* Co2Ni5RuGe2Si6 (P1): PBEsol mean distance from Ru to its 13 nearest neighbours 2.618 Å